HSE06 hybrid DFT predicts that Be₂Zn₃SSe₄ (space group Cm, No. 8) has a calculated largest eigenvalue gap in the neighborhood of the Fermi level of 3.304 eV and a calculated energy gap between occupied and unoccupied states of 3.304 eV.

HSE12s gives S replacing Br (site 1 of 2) in KTlPb₂Br₆ (space group R3, No. 146) (sublattice concentration 1/18) a calculated largest eigenvalue gap in the neighborhood of the Fermi level of 2.021 eV, a calculated energy gap between occupied and unoccupied states of 0.893 eV, a net magnetic moment of the simulation cell (spin only) of 1 μ_B and a maximum site-projected spin moment of 0.427 μ_B.

HSE06 hybrid DFT predicts that Al replacing Ge in Ba₂ZrGeO₆ (space group Fm3̄m, No. 225) (sublattice concentration 1/4) (remark: doubtful: the moment doesn't fit the electron count, so bands are partly filled on this k-mesh) has a calculated largest eigenvalue gap in the neighborhood of the Fermi level of 5.307 eV, a calculated energy gap between occupied and unoccupied states of 0.000 eV, a net magnetic moment of the simulation cell (spin only) of 0.500 μ_B and a maximum site-projected spin moment of 0.068 μ_B.

HSE06 hybrid DFT predicts that a neutral N vacancy (site 1 of 3) in PbN3Cl (space group P21/m) (40-atom cell) has a calculated largest eigenvalue gap in the neighborhood of the Fermi level of 2.667 eV, a calculated energy gap between occupied and unoccupied states of 0.975 eV, a net magnetic moment of the simulation cell (spin only) of 1 μ_B and a maximum site-projected spin moment of 0.174 μ_B.

HSE06 hybrid DFT predicts that MgZn₄S₃Te₂ (space group Cm, No. 8) has a calculated largest eigenvalue gap in the neighborhood of the Fermi level of 1.294 eV and a calculated energy gap between occupied and unoccupied states of 1.294 eV.

HSE06+D3(BJ) gives In₃SbTe₆ (space group P2₁/m, No. 11) a calculated largest eigenvalue gap in the neighborhood of the Fermi level of 0.379 eV and a calculated energy gap between occupied and unoccupied states of 0.379 eV.

r2SCAN+D4 predicts that a neutral vacant Hg site (site 3 of 3) in Hg₃Zn₅S₅Se₃ (space group P3m1, No. 156) (simulation box of 48 atoms) has a calculated largest eigenvalue gap in the neighborhood of the Fermi level of 0.464 eV and a calculated energy gap between occupied and unoccupied states of 0.000 eV.

HSE06 hybrid DFT gives Te substituting for S (site 4 of 5) in Hg2Zn6S5Se3 (space group P3m1) (1 in 15) a calculated largest eigenvalue gap in the neighborhood of the Fermi level of 0.910 eV and a calculated energy gap between occupied and unoccupied states of 0.910 eV.

DFT (PBEsol) gives Sn replacing Sb (site 1 of 2) in Al₂AsSb (space group Pmm2, No. 25) (sublattice concentration 1/12) a calculated largest eigenvalue gap in the neighborhood of the Fermi level of 0.299 eV and a calculated energy gap between occupied and unoccupied states of 0.000 eV.

HISS predicts that a sheet of Zr₃S₂Se₄ has a calculated largest eigenvalue gap in the neighborhood of the Fermi level of 1.770 eV and a calculated energy gap between occupied and unoccupied states of 1.770 eV.

r2SCAN meta-GGA gives Cd₄ZnS₅ (space group Cm, No. 8) a calculated largest eigenvalue gap in the neighborhood of the Fermi level of 1.620 eV and a calculated energy gap between occupied and unoccupied states of 1.620 eV.

DD-RSH-CAM gives YOCl (space group R-3m) a calculated largest eigenvalue gap in the neighborhood of the Fermi level of 7.550 eV and a calculated energy gap between occupied and unoccupied states of 7.550 eV.

r2SCAN meta-GGA gives neutral H in an interstitial position in SnTiF₆ (space group C2/c, No. 15) (simulation box of 48 atoms) a calculated largest eigenvalue gap in the neighborhood of the Fermi level of 2.866 eV and a calculated energy gap between occupied and unoccupied states of 0.032 eV.

r2SCAN+rVV10 predicts that Cd replacing Tl in TlIn₅S₆ (space group P2₁/m, No. 11) (sublattice concentration 1/4) has a calculated largest eigenvalue gap in the neighborhood of the Fermi level of 1.352 eV and a calculated energy gap between occupied and unoccupied states of 0.000 eV.

Experiment gives undoped Mo3S4 (Mo6PbS8 type, R-3) a band gap of 0 eV (a metal, no gap). HSE06 hybrid DFT gives In replacing Mo in Chevrel-phase Mo₃S₄ (sublattice concentration 1/12) a calculated largest eigenvalue gap in the neighborhood of the Fermi level of 0.281 eV and a calculated energy gap between occupied and unoccupied states of 0.000 eV.

Measurements on undoped SrHfO3 (cubic perovskite, Pm-3m) find a band gap of 6.1 eV. HSE06 hybrid DFT gives Na replacing Sr (4-fold site) in SrHfO₃ (space group Cmcm, No. 63) (doped with 25% sodium) (remark: doubtful: the k-mesh, or the interpolation on it, may be too coarse) a calculated largest eigenvalue gap in the neighborhood of the Fermi level of 5.151 eV.